Computed values

With DD-PBE0 on HSE06 geometries, we obtain for a Ga dopant on a Si site in β-SiC (3C polytype, charge 0, spin 1/2, about C3v symmetry, nucleus: C with 3 Si at 1.86 Å and 1 Ga at 2.11 Å, with the most spin) an isotropic HFCC for ¹³C of 20.2 MHz, a dipolar part of the ¹³C hyperfine interaction, (A∥ − A_iso)/2 of 26.7 MHz and a spin density integrated over the atom's Voronoi cell of 0.273 electrons. Calculations on Ga on C's site in C in Fd-3m (charge 0, spin 1/2, about C3v symmetry, nucleus: C with 4 C at 1.52 to 1.56 Å, 4.17 Å from the atom with the most spin, mean of 3 alike) with PBEsol on HSE06 geometries yield an isotropic HFCC for ¹³C of 1.64 MHz, a dipolar part of the ¹³C hyperfine interaction, (A∥ − A_iso)/2 of 2.43 MHz and a spin density integrated over the atom's Voronoi cell of 0.016 electrons. With HSE06, we obtain for a pair made of a C dopant on a N site and a Si dopant on a B site in c-BN (charge +1, spin 1/2, about C3v symmetry, nucleus: C with 3 B at 1.56 to 1.57 Å and 1 Si at 1.74 Å, part of the defect and with the most spin) (remark: probably depends on the cell's size) an isotropic HFCC for ¹³C of 71.1 MHz, a dipolar part of the ¹³C hyperfine interaction, (A∥ − A_iso)/2 of 28.7 MHz, a spin density integrated over the atom's Voronoi cell of 0.259 electrons, a PAW-sphere s spin population of the atom of 0.015 electrons and a p-projected spin magnetization within the atom's PAW sphere of 0.165 electrons. With HSE06, we obtain for a pair made of a C dopant on an O site and a Ca dopant on a Zr site in monoclinic ZrO2 in P2_1/c (charge -1, spin 1/2, on the O site with 3 Zr at a mean 2.09 Å, about C1 symmetry, nucleus: C with 1 O at 1.44 Å and 2 Zr at 2.15 to 2.25 Å, part of the defect and with the most spin) an isotropic HFCC for ¹³C of 75.5 MHz, a dipolar part of the ¹³C hyperfine interaction, (A∥ − A_iso)/2 of 61.4 MHz, a spin density integrated over the atom's Voronoi cell of 0.698 electrons, a PAW-sphere s spin population of the atom of 0.022 electrons and a p-projected spin magnetization within the atom's PAW sphere of 0.333 electrons.